Computed values

Within RPBE//rev-vdW-DF2, Al–amidinate bond cleavage on Al/Co-terminated CoAl(110) (Al(iPr-amd)I2* → AlI$_{2}$* + iPr-amd*) (iPr-amd: N,N'-diisopropylacetamidinate) (remark: this method puts whole depositions too far uphill; an adsorbate has partly split; a bond is so stretched that an adsorbate may be little more than its pieces) is found to have an energy of reaction with all species adsorbed separately of 1.54 eV. Within rev-vdW-DF2//r2SCAN+rVV10, the reaction OH* + BuPO3H2 → O2P(OH)Bu* + H2O (BuPO3H2 = butylphosphonic acid) on non-crystalline Ta$_{2}$O$_{5}$ with 4.7 surface OH groups per square nanometer (slab cell with a surface area of 1.27 nm²) (remark: not checked against measurements; one patch of a glass that a learned potential made; the slab has a lower form) is found to have a final-state energy with products adsorbed, relative to reactants at infinite separation of -1.93 eV, a reaction energy from the separated reactants to the separated products of -0.74 eV and an E$_{des}$ of the gaseous product of 1.20 eV. Within rev-vdW-DF2//r2SCAN+rVV10, the reaction O-H* + HBpin → O-B(pin)* + H2 (HBpin = pinacolborane) on non-crystalline Al$_{2}$O$_{3}$ with 7.2 surface OH groups per square nanometer (slab cell with a surface area of 1.11 nm²) (remark: not checked against measurements; one patch of a glass that a learned potential made; other bonds change too; the slab has a lower form) is found to have a final-state energy with products adsorbed, relative to reactants at infinite separation of -1.61 eV, a reaction energy from the separated reactants to the separated products of -1.51 eV and an E$_{des}$ of the gaseous product of 0.10 eV. Within rev-vdW-DF2, the reaction SiC* → C* + Si* on Ru(10-15) (remark: not checked against measurements) is found to have an energy of reaction with all species adsorbed separately of -0.95 eV. Within RPBE//rev-vdW-DF2, the reaction Rh(CH2CHCH2)(CO)2* → Rh(CH2CHCH2)(CO)* + CO* on Rh(211) (remark: this method puts whole depositions too far uphill) is found to have an energy of reaction with all species adsorbed separately of -0.48 eV. Within RPBE//rev-vdW-DF2, the reaction CH3CH2CHC* → CH3CHCHC* + H* on Al/Ir-terminated IrAl(110) (remark: not checked against measurements) is found to have an energy of reaction with all species adsorbed separately of 0.43 eV. Within RPBE//rev-vdW-DF2, SiF$_{3}$N(CH$_{3}$)$_{2}$(ads) → N(CH$_{3}$)$_{2}$(ads) + SiF$_{3}$(ads) on IrSi(011) with Si termination, axes b < a < c (remark: not checked against measurements) is found to have an energy of reaction with all species adsorbed separately of -0.88 eV. The reaction O-H* + HfCp(NMe2)3 → O-Hf(NMe2)3* + CpH (first ligand exchange) on OH-terminated α-cristobalite SiO$_{2}$(101), 4.9 single SiOH/nm² (lateral cell area of 1.63 nm²) was studied in rev-vdW-DF2//r2SCAN+rVV10 (remark: not checked against measurements; other bonds change too), where its reaction energy from separated reactants to separated products equals -1.93 eV and its ΔE$_{rxn}$ from the separated reactants to the adsorbed products, prior to desorption equals -1.42 eV.